Calculated properties

We ran DFT-PBE on Co2 Ru1 in Fm-3m and found that its density is 8.564 g/cm³, its mean distance to the nearest neighbour is 2.398 Å, its lattice constant a is 5.538 Å and its mean distance from the Co site to its 4 nearest neighbours is 2.398 Å. We ran DFT-r2SCAN on O6 Pb2 Sn1 Zr1 in Pmm2 and found that its density is 8.401 g/cm³ and its mean distance to the nearest neighbour is 2.110 Å. We ran DFT (LDA) on Br2 Cs1 H1 Pb1 in P4/mmm and found that its density is 5.446 g/cm³, its mean distance to the nearest neighbour is 2.795 Å, its lattice constant a is 5.881 Å, its lattice constant c is 4.416 Å and its mean distance from the H site to its 2 nearest neighbours is 2.208 Å. We ran DFT-PBE on Ge2 Pb1 Si5 in R3m and found that its density is 4.360 g/cm³, its mean distance to the nearest neighbour is 2.419 Å, its lattice constant a is 4.033 Å, its lattice constant c is 39.99 Å and its mean distance from the Pb site to its 4 nearest neighbours is 2.619 Å. When tetragonal lead titanate in P4mm is calculated with DFT-PBEsol, the density is 7.999 g/cm³, the mean distance to the nearest neighbour is 1.999 Å and the lattice constant a is 3.875 Å. Experiment gives it a density of 7.9 g/cm³ (single crystal) and a = 3.905 Å (tetragonal perovskite, 293 K). We ran rVV10 on Cd4 S1 Se3 in P4/mmm and found that its density is 6.393 g/cm³, its mean distance to the nearest neighbour is 2.809 Å, its lattice constant a is 4.040 Å, its lattice constant c is 11.44 Å and its mean distance from the Cd site to its 3 nearest neighbours is 2.836 Å. We ran rev-vdW-DF2 on NaCl-type tin selenide and found that its density is 5.998 g/cm³, its mean distance to the nearest neighbour is 3.013 Å, its lattice constant a is 6.027 Å and its mean distance from the Se site to its 3 nearest neighbours is 3.013 Å. In the lab, SnSe (Fm-3m) shows a = 6.02 Å (cF8). In the lab, SnSe (Pnma) shows a density of 6.179 g/cm³. When zinc blende cadmium oxide (+2% biaxial strain in the (110) plane) is calculated with DFT-PBEsol, the density is 6.445 g/cm³, the mean distance to the nearest neighbour is 2.207 Å, the shortest distance from O to its first shell of neighbours is 2.207 Å, the longest distance from O to its first shell of neighbours is 2.210 Å and the strain normal to the (110) plane is -2.584 %. When unstrained CdO (rock-salt, Fm-3m) is measured, the density is 8.15 g/cm³. We ran DFT-PBE on BaSrAs in Imm2 and found that its density is 4.549 g/cm³, its mean distance to the nearest neighbour is 3.262 Å, its lattice constant a is 4.973 Å, its lattice constant b is 5.042 Å, its lattice constant c is 17.46 Å and its mean distance from the As site to its 9 nearest neighbours is 3.496 Å. We ran DFT-r2SCAN on F6 In2 Si1 in Fm-3m and found that its density is 4.110 g/cm³, its mean distance to the nearest neighbour is 1.991 Å, its lattice constant a is 8.438 Å and its mean distance from the In site to its 12 nearest neighbours is 3.011 Å. When Au1 Li1 Te1 in Cmcm is calculated with DFT-PBEsol, the density is 8.053 g/cm³, the mean distance to the nearest neighbour is 2.820 Å, the lattice constant b is 7.871 Å and the mean distance from the Li site to its 6 nearest neighbours is 3.208 Å. We ran rev-vdW-DF2 on ZrPtSSe3 in Pm and found that its density is 6.911 g/cm³, its mean distance to the nearest neighbour is 2.524 Å, its lattice constant a is 6.077 Å, its lattice constant b is 3.719 Å, its lattice constant c is 11.84 Å and its β of the conventional cell is 94.01 °. When gallium nitride in P-6m2 is calculated with rev-vdW-DF2, the density is 5.098 g/cm³, the mean distance to the nearest neighbour is 1.858 Å, the lattice constant a is 3.218 Å and the mean distance from the Ga site to its 3 nearest neighbours is 1.858 Å. Experimentally, GaN (P63mc) has a density of 6.1 g/cm³ (298 K). We ran DFT-PBEsol on In1 N3 Sc1 Y1 in P-3m1 (P-3m1 order with 0% unlike pairs) and found that its density is 6.371 g/cm³, its mean distance to the nearest neighbour is 2.315 Å, its lattice constant a is 3.318 Å and its lattice constant c is 15.89 Å. When Hf1 N8 Si5 in I-4 is calculated with DFT-PBEsol, the density is 4.892 g/cm³, the mean distance to the nearest neighbour is 1.757 Å, the lattice constant a is 6.664 Å, the lattice constant c is 6.589 Å and the mean distance from the Hf site to its 4 nearest neighbours is 1.980 Å. We ran DFT-r2SCAN on Mg1 N2 Re1 in P63/mmc and found that its density is 10.14 g/cm³, its mean distance to the nearest neighbour is 2.140 Å, its lattice constant a is 2.902 Å, its lattice constant c is 10.72 Å and its mean distance from the Mg site to its 6 nearest neighbours is 2.155 Å. We ran DFT-PBEsol on Co1 Ru2 Sn1 in Fm-3m and found that its density is 11.04 g/cm³, its mean distance to the nearest neighbour is 2.647 Å, its lattice constant a is 6.114 Å and its mean distance from the Co site to its 8 nearest neighbours is 2.647 Å. We ran DFT-PBEsol on cubic lanthanum aluminate in Pm-3m (-1% uniaxial strain along [001]) and found that its density is 6.675 g/cm³, its mean distance to the nearest neighbour is 2.032 Å, its shortest distance from La to its first shell of neighbours is 2.654 Å, its longest distance from La to its first shell of neighbours is 2.671 Å and its mean transverse strain is 0.267 %. In the lab, unstrained LaAlO3 (perovskite, R-3c) shows a density of 6.532 g/cm³ (from unit-cell volume). We ran DFT-PBE on MnFePt6 in Fm-3m and found that its density is 17.67 g/cm³, its mean distance to the nearest neighbour is 2.771 Å, its lattice constant a is 7.838 Å and its mean distance from the Pt site to its 12 nearest neighbours is 2.771 Å. When As4 Ga1 In3 in R3m is calculated with DFT-PBEsol, the density is 5.525 g/cm³, the mean distance to the nearest neighbour is 2.564 Å, the lattice constant a is 4.230 Å, the lattice constant c is 41.54 Å and the mean distance from the As site to its 4 nearest neighbours is 2.593 Å. When lutetium monotelluride in P63/mmc is calculated with DFT-PBE, the density is 9.070 g/cm³, the mean distance to the nearest neighbour is 3.041 Å, the lattice constant a is 4.071 Å, the lattice constant c is 7.718 Å and the mean distance from the Lu site to its 6 nearest neighbours is 3.041 Å. We ran DFT-PBEsol on AlB2-type molybdenum diboride and found that its density is 7.534 g/cm³, its mean distance to the nearest neighbour is 1.961 Å, its lattice constant a is 3.022 Å, its lattice constant c is 3.276 Å and its mean distance from the Mo site to its 12 nearest neighbours is 2.393 Å. When it is measured, the density is 7.78 g/cm³ (hexagonal, theoretical density) and a = 3.04, c = 3.06 Å (C32, 68 at% B). We ran DFT-PBEsol on wurtzite aluminum nitride and found that its density is 3.256 g/cm³, its mean distance to the nearest neighbour is 1.891 Å, its lattice constant a is 3.113 Å, its lattice constant c is 4.982 Å and its mean distance from the Al site to its 4 nearest neighbours is 1.894 Å. Experiment gives AlN (P63mc) a density of 3.255 g/cm³ (hexagonal, 298 K) and a = 3.112 Å (wurtzite, 300 K). When Fe3 Mn2 Pd7 in Fmmm is calculated with DFT-PBEsol (remark: not the ground state), the density is 10.26 g/cm³, the mean distance to the nearest neighbour is 2.651 Å, the lattice constant a is 5.440 Å, the lattice constant b is 7.378 Å, the lattice constant c is 16.48 Å and the mean distance from the Pd site to its 12 nearest neighbours is 2.693 Å. When Al2 Bi1 O6 Ru1 in R3 is calculated with DFT-PBEsol, the density is 7.280 g/cm³, the mean distance to the nearest neighbour is 1.941 Å, the lattice constant a is 5.200 Å, the lattice constant c is 13.44 Å and the mean distance from the Ru site to its 6 nearest neighbours is 2.083 Å. We ran DFT (LDA) on vanadium nitride in F-43m and found that its density is 5.240 g/cm³, its mean distance to the nearest neighbour is 1.884 Å, its lattice constant a is 4.350 Å and its mean distance from the V site to its 4 nearest neighbours is 1.884 Å. Measurements on VN (cubic, Fm-3m) find a density of 6.11 g/cm³. We ran PBE+D3(BJ) on Nb1 S1 Se1 in R3m and found that its density is 5.710 g/cm³, its mean distance to the nearest neighbour is 2.506 Å, its lattice constant a is 3.357 Å, its lattice constant c is 18.23 Å and its mean distance from the Nb site to its 6 nearest neighbours is 2.529 Å. We ran DFT-PBE on Co4 Fe7 Pd3 in P4/mmm and found that its density is 8.927 g/cm³, its mean distance to the nearest neighbour is 2.534 Å, its lattice constant a is 2.778 Å, its lattice constant c is 22.79 Å and its mean distance from the Pd site to its 14 nearest neighbours is 2.840 Å. When RuBiFe2O6 in R3 is calculated with DFT-PBEsol (remark: not the ground state), the density is 7.770 g/cm³, the mean distance to the nearest neighbour is 1.985 Å, the lattice constant a is 5.260 Å, the lattice constant c is 13.85 Å and the mean distance from the Ru site to its 6 nearest neighbours is 2.023 Å. When NiPbC in F-43m is calculated with DFT-PBEsol, the density is 10.11 g/cm³, the mean distance to the nearest neighbour is 2.457 Å, the lattice constant a is 5.674 Å and the mean distance from the Pb site to its 4 nearest neighbours is 2.457 Å. When Ge4 S1 Se1 Te2 in Pm is calculated with r2SCAN+rVV10, the density is 5.466 g/cm³, the mean distance to the nearest neighbour is 2.600 Å, the lattice constant a is 5.937 Å, the lattice constant b is 3.999 Å, the lattice constant c is 8.497 Å and the β of the conventional cell is 98.50 °. We ran DFT-PBEsol on As2 Ge1 S2 Te2 in I-4m2 and found that its density is 5.683 g/cm³, its mean distance to the nearest neighbour is 2.652 Å, its lattice constant a is 5.561 Å, its lattice constant c is 10.24 Å and its mean distance from the As site to its 6 nearest neighbours is 2.759 Å.